Task: estimate the r2SCAN+D3(BJ) result for rhombohedral WS2.
Answer: lattice constant a 3.171 Å, lattice constant c 18.56 Å, density 7.645 g/cm³, mean distance to the nearest neighbour 2.405 Å, shortest distance from S to its first shell of neighbours 2.405 Å and longest distance from S to its first shell of neighbours 2.405 Å
Measurements on it find a = 3.16, c = 18.45 Å (3R) and a density of 7.73 g/cm³ (3R).

Task: estimate the PBEsol result for CdTiTeO6 (P312) (remark: without LO-TO splitting).
Answer: top optical phonon 661 cm⁻¹

Task: estimate the PET-OMat-S (machine-learned potential) result for Hf2SnSiO8 (Cmm2) (in the Hf2SnTiO8 lattice).
Answer: lowest optical phonon at the zone centre (negative if imaginary) 82.59 cm⁻¹

Task: estimate the r²SCAN result for Ga3BP4 (Pmm2) (remark: without LO-TO splitting).
Answer: top optical phonon 653 cm⁻¹

Q: What does r²SCAN give for HfRuPdGa (I-4m2)?
A: The resistivity times mean free path, ρλ (in the basal plane) is 107.8 10⁻¹⁶ Ω m² and the resistivity times mean free path, ρλ (along c) is 5.978 10⁻¹⁶ Ω m².

Q: What does optB88-vdW give for SrCaY4Ag4Au2 (Imm2)?
A: The calculated band gap is 0.00 eV.

Task: estimate the HSE06 result for Ta3CrMo2 (P4/mmm) (remark: without LO-TO splitting).
Answer: top optical phonon 279 cm⁻¹

Q: What does PBEsol give for RhCd2 (P4/mmm)?
A: The density of states within about 0.4 eV of the Fermi level is 0.379 states/eV per atom, the shear modulus (Hill average) is 47.27 GPa, the Young's modulus (Hill average) is 123.1 GPa, the highest zone-centre vibration of the computed cell is 235.2 cm⁻¹, the Poisson's ratio (Hill average) is 0.302 and the longitudinal speed of sound in a polycrystal is 4.314 km/s.

Q: What does PBEsol give for Sn5C3 (R3m)?
A: The density of states within about 0.2 eV of the Fermi level is 0.211 states/eV per atom.

Task: estimate the r²SCAN result for Au2Cu2SnSb (I4mm).
Answer: energy of formation -0.03 eV per atom

Q: What does r²SCAN give for Zr2Ta2SiGe (Imma) (biaxially strained by +1% in the (001) plane)?
A: The lattice constant a is 5.486 Å, the lattice constant b is 5.487 Å, the lattice constant c is 14.88 Å, the density is 9.565 g/cm³, the mean distance to the nearest neighbour is 2.763 Å and the shortest distance from Zr to its first shell of neighbours is 2.818 Å.

Q: What does PBEsol give for LuGeS (P4/nmm)?
A: The density is 8.128 g/cm³, the mean distance to the nearest neighbour is 2.656 Å, the lattice constant a is 3.670 Å, the lattice constant c is 8.485 Å and the mean distance from the Lu site to its 9 nearest neighbours is 2.884 Å.

Task: estimate the r2SCAN+rVV10 result for Zn4Se2STe (Pm) (remark: doubtful).
Answer: hole mass (harmonic mean over directions) 0.381 m_e

Task: estimate the r²SCAN result for Be2ZnHgS4 (P-42m) (remark: without LO-TO splitting).
Answer: top optical phonon 536 cm⁻¹

Task: estimate the r²SCAN result for Ru3Rh (Pmm2).
Answer: calculated band gap 0.00 eV

Task: estimate the HSE06 result for Ge5SSe2Te2 (R3m).
Answer: calculated smallest direct gap 0.936 eV

Task: estimate the PBEsol result for Fe4ZnGa3Al4 (Imm2).
Answer: volume 12.5 Å³ per atom

Q: What does vdW-DF3-opt2 give for MgCdZn4Se2Te4 (C222)?
A: The mean electron mass is 0.09 electron masses.

Q: What does PBEsol give for W3Li2 (I4/mmm)?
A: The density of states within about 0.4 eV of the Fermi level is 0.827 states/eV per atom and the highest zone-centre vibration of the computed cell is 441.6 cm⁻¹.

Task: estimate the PET-OMat-S (machine-learned potential) result for MgYAlSn2 (P3m1).
Answer: elastic constant C44 25.68 GPa, Poisson's ratio (Hill average) 0.281, longitudinal speed of sound in a polycrystal 4.223 km/s, transverse speed of sound in a polycrystal 2.330 km/s and elastic Debye temperature 259.2 K

Task: estimate the WC result for Zr2RuSi2 (P4/mbm).
Answer: density of states within about 0.2 eV of the Fermi level 0.368 states/eV per atom

Task: estimate the TPSS result for TaPt2 (Immm).
Answer: calculated band gap 0.00 eV

Task: estimate the r2SCAN+D4 result for Rb2Ca2SbBi (P4mm) (-1.5% uniaxial strain along [100]).
Answer: energy relative to the unstrained cell 0.990 meV/atom and uniaxial stress, positive in tension -0.507 GPa

Q: What does PBEsol give for SnSi4 (C2/m)?
A: The shear modulus (Hill average) is 50.06 GPa, the Young's modulus (Hill average) is 123.9 GPa, the Poisson's ratio (Hill average) is 0.238, the Vickers hardness (empirical estimate) is 7.560 GPa, the longitudinal speed of sound in a polycrystal is 6.535 km/s and the transverse speed of sound in a polycrystal is 3.833 km/s.

Task: estimate the HSE06 result for Ba4PBiO (I4mm).
Answer: volume 35.0 Å³ per atom

Task: estimate the PBEsol result for NaAuC2 (C2/m) (remark: doubtful).
Answer: static permittivity 8.3

Q: What does optPBE-vdW give for rhombohedral NaN3 (relaxed from R3m)?
A: The volume is 14.7 Å³ per atom.

Task: estimate the HSE06 result for SrPbTi2SnO8 (Cm).
Answer: mean distance from the Pb site to its 6 nearest neighbours 2.596 Å

Q: What does r²SCAN give for CaGa2O4 (P2_1/m) (remark: without LO-TO splitting)?
A: The top optical phonon is 673 cm⁻¹.

Q: What does r2SCAN+SOC give for Ti8CuRuRh2 (I4/mmm)?
A: The density of states within about 0.4 eV of the Fermi level is 0.655 states/eV per atom.

Task: estimate the DD-RSH-CAM+SOC result for beta-Y2NCl3 (C2/m).
Answer: calculated band gap 4.28 eV

Task: estimate the PET-OMat-S (machine-learned potential) result for ZnCdSe2 (Pmc21).
Answer: volume 26.6 Å³ per atom